Calculations on InSeTe [C2/m, no. 12] with r2SCAN+rVV10 yield a total magnetic moment per atom of 0.00 μB/atom. With HSE06, we obtain for rock-salt CaTe [Fm-3m] a total magnetic moment per atom of 0.00 μB/atom. Calculations on AgCdInSe3 [I-42d, no. 122] with r2SCAN+rVV10 yield a total magnetic moment per atom of 0.00 μB/atom. With r²SCAN, we obtain for SeTi7 [Fm-3m, no. 225] a total magnetic moment per atom of 0.00 μB/atom. Calculations on Si-wadeite (potassium tetrasilicate) with HSE06 yield a total magnetic moment per atom of 0.00 μB/atom. With r²SCAN, we obtain for ReSb5Zr10 [I422, no. 97] a total magnetic moment per atom of 0.00 μB/atom. With r2SCAN+rVV10, we obtain for CdMnI4 [C2/m] (remark: the magnetic order is undecided) a total magnetic moment per atom of 0.83 μB/atom. With r²SCAN, we obtain for LaRh2Zn4 [P4_2/mnm, no. 136] a total magnetic moment per atom of 0.00 μB/atom. Calculations on Cr5O16P4 [P-1, no. 2] with r2SCAN+U+rVV10 (remark: the magnetic order is undecided) yield a total magnetic moment per atom of 0.16 μB/atom. With r²SCAN, we obtain for Ca2NiCoN2 [P42/mnm] a total magnetic moment per atom of 0.17 μB/atom. Calculations on InLaNi2 [Pmma, no. 51] with r²SCAN yield a total magnetic moment per atom of 0.00 μB/atom. With r²SCAN, we obtain for Cu2Ga3Y3 [Cmcm, no. 63] a total magnetic moment per atom of 0.00 μB/atom. With r²SCAN, we obtain for I5PSr4 [C2/m, no. 12] a total magnetic moment per atom of 0.00 μB/atom. With r²SCAN, we obtain for defect pyrochlore O3PbTc a total magnetic moment per atom of 0.50 μB/atom. With r²SCAN, we obtain for Ge32SbSe31 [Pm-3m, no. 221] a total magnetic moment per atom of 0.00 μB/atom. With PBEsol, we obtain for Sr7Mg16RhP16 [Cm] (remark: the magnetic order is undecided) a total magnetic moment per atom of 0.02 μB/atom.